{"compound": "hydroxylated monoclinic ZrO₂ (001) facet with 7.5 μ-OH groups per nm²", "system": "surface Zr atom (bonded to 6 O, and to O of the adsorbate; 1.1 Å below the adsorbate-free surface's top heavy atom) beside reacted acetic acid (split into C2H3O2 (on Zr) and H (on O)), adsorption density 0.93 nm⁻²", "method": "PBEsol ΔSCF on r²SCAN+rVV10 geometries", "remark": "its lab check passed, but had no case like this; its calibration, in a metal, may not carry over; other products may be lower; less sure for a transition metal in a compound", "E_B(Zr 3d5/2) (adsorbate-free surface E_vac = 0, calibrated to one experimental line) [eV]": 186.56}
{"compound": "Hf(NH₂)F₄* dissociation into HfF₄* and NH₂* on the Hf/N-terminated HfN(100) surface", "method": "optB88-vdW//rev-vdW-DF2", "remark": "the same calculation in rev-vdW-DF2 missed its lab check", "barrier height from the adsorbed reactant to the transition state [eV]": 1.32}
{"compound": "the reactant complex of the gas-phase protolysis TaBr5 + (CH3)3CNH2 → Ta((CH3)3CNH)Br4 + HBr", "system": "singlet", "method": "PBE0-D3(BJ)//ωB97X-D3(BJ)", "remark": "not checked against measurements", "relative enthalpy at 298 K (vs. separated reactants) [kJ mol⁻¹]": -118.9}
{"compound": "HfO₂", "space_group": "#29", "system": "(Ti_Hf–V_O) defect complex, charge -1, spin 1/2, on the O site with 4 Hf at a mean 2.18 Å, about C1 symmetry, nucleus: Hf with 6 O at 2.04 to 2.21 Å, 3.35 Å from the atom with the most spin", "method": "DD-PBE0 on HSE06 geometries", "remark": "the electron may be partly the host's own", "spin density integrated over the atom's Voronoi cell [electrons]": 0.017}
{"compound": "unfunctionalized AlN(101̄0)", "system": "ordered monolayer of the sulfonic acid C12H26O3S (R-SO3H → RSO3* + H*, R = dodecyl, H* on a surface anion), 2.59 molecules per square nanometre, with 2 in the computational cell", "method": "optB88-vdW on rev-vdW-DF2 geometries", "remark": "this kind of calculation missed its lab check; such changes were mostly too negative", "ΔΦ (vacuum level shift, no band bending) [eV]": -0.31}
{"compound": "wurtzite GaN", "space_group": "P63mc", "system": "In on Ga's site next to Li on Ga's site, charge -2, atom: N with 2 Ga at 1.87 Å, 1 Li at 2.00 Å and 1 In at 2.06 Å, 2.0 Å from the defect", "method": "HSE06 ΔSCF on r²SCAN geometries", "remark": "such values missed their lab check", "N 1s binding energy shift with respect to the pristine bulk [eV]": -1.95}
{"compound": "Re", "space_group": "#194", "system": "freestanding 0.72-nm-thick (101̄0)-oriented thin film, 6 atomic layers, both surfaces Re-terminated and cleaved 0.80 Å above the next layer, T = 300 K, transport along [0001]", "method": "RPBE on rescaled r²SCAN geometries", "remark": "not checked against measurements", "width-normalised ballistic conductance for a chemical potential shift of -0.2 eV [G₀/nm]": 12.1, "width-normalised ballistic conductance for a chemical potential shift of -0.1 eV [G₀/nm]": 10.9, "width-normalised ballistic conductance for a chemical potential shift of +0.1 eV [G₀/nm]": 8.51, "width-normalised ballistic conductance for a chemical potential shift of +0.2 eV [G₀/nm]": 7.92}
{"compound": "the gas-phase dissociative electron attachment e⁻ + AlMe2(acac) → AlMe(acac) + CH3⁻", "system": "acac: acetylacetonato", "method": "CCSD(T)//ωB97X-D3(BJ)", "remark": "not checked against measurements", "E_th (thermochemical, 0 K) [eV]": 3.70}